With PET-OMAD-S (machine-learned potential), we obtain for rhombohedral Al6AsN5 (space group R3) a volume of 12.1 Å³/atom.